Rb2AuTlF6 (Fm-3m) (on the lattice of Rb2AgTlF6) was studied in vdW-DF2, where its electronic density of states near the Fermi level (within about 0.2 eV) equals 0.247 states/eV per atom.
intermetallic Nb7Mo (P4/mmm, no. 123) (+1.5% equibiaxial strain in (110)) was studied in r²SCAN, where its electronic density of states near the Fermi level (within about 0.2 eV) equals 1.269 states/eV per atom and its avg. in-plane stress (+ = tension) equals 1.831 GPa.